{"compound": "Sc3Zn2Ga", "space_group": "No. 164", "method": "HSEsol+SOC", "incompressibility [GPa]": 87}
{"compound": "K2Li2HfSe4", "space_group": "No. 12", "method": "PET-OMat-S (machine-learned potential)", "incompressibility [GPa]": 31}
{"compound": "KRbZnSe2", "space_group": "Ima2", "method": "PBEsol", "incompressibility [GPa]": 22}
{"compound": "BaYTe2", "space_group": "No. 166", "method": "MACE-MPA-0 (machine-learned potential)", "incompressibility [GPa]": 45}
{"compound": "Ag2ZnSnTe4", "space_group": "I-4", "method": "SOGGA", "incompressibility [GPa]": 49}
{"compound": "CsRb2Au3As2", "space_group": "R-3m", "method": "PET-OMAD-S+D3(BJ) (machine-learned potential)", "incompressibility [GPa]": 29}
{"compound": "In3AlGa2P6", "space_group": "No. 12", "method": "PET-OMAD-S (machine-learned potential)", "incompressibility [GPa]": 84}
{"compound": "Ca3Mg3N4", "space_group": "No. 5", "method": "MACE-MPA-0+D3(BJ) (machine-learned potential)", "remark": "doubtful: the cell is unstable against strain in DFT", "incompressibility [GPa]": 92}
{"compound": "BaSr2Hf3O9", "space_group": "P4/mmm", "method": "PBEsol", "incompressibility [GPa]": 170}
{"compound": "Ag2HgPbSTe3", "space_group": "No. 8", "method": "LDA", "incompressibility [GPa]": 50}
{"compound": "Sr3CaSiGeO8", "space_group": "No. 5", "method": "PBEsol", "incompressibility [GPa]": 88}
{"compound": "PdIr7Si4", "space_group": "I-42m", "method": "r2SCAN", "incompressibility [GPa]": 261}
{"compound": "YCu2Si", "space_group": "No. 194", "method": "HSE06", "incompressibility [GPa]": 100}
{"compound": "MgGa2Se4", "space_group": "No. 166", "method": "rVV10", "incompressibility [GPa]": 36}
{"compound": "TaRh2Zn", "space_group": "No. 139", "method": "PET-OMAD-S (machine-learned potential)", "incompressibility [GPa]": 226}
{"compound": "SrPbCdO2ICl", "space_group": "No. 8", "method": "MACE-MPA-0 (machine-learned potential)", "incompressibility [GPa]": 30}